Calculated properties

Pt(MeCp)Me3 adsorbed on bare W(110), molecular adsorbate, areal density 0.88 nm⁻²; rev-vdW-DF2 (remark: partly dissociated, with a bond stretched by over 18%; at best metastable, as a reacted form is lower in r2SCAN+rVV10); d$_{min}$(C_ads-W_surf) 2.20 Å